Formula & Space group & Functional & Computed band gap E$_g$ [eV] \\
\hline
Na$_{26}$Li$_2$Mg$_{24}$RhBi$_{25}$ & P4, No. 75 & HSE06 hybrid DFT & 0.7 \\